a-InGaO (In:Ga = 1:2), O atom (bonded to 1 In and 2 Ga; 3.26 Å from the defect) at an O vacancy holding one H (charge +1; as H on metal; the missing O was bonded to 4 In; nearest metals In at 2.1 Å, In at 2.2 Å, In at 2.3 Å, Ga at 3.3 Å and In at 3.6 Å) by DFT (r2SCAN) (remark: not checked against measurements; a learned potential made the glass; without the cell's charged background, about 0.2 eV higher per unit of positive charge; with the core hole its sign may differ) => O 1s binding energy shift in the initial-state approximation, relative to the O mean in the pristine film 0.06 eV, change in the atom's initial-state O 1s binding energy on introducing the defect -0.10 eV